Calculated properties

Sc₆In₂CN in Fm3̄m
functional: AM05
computed band gap: 0.00 eV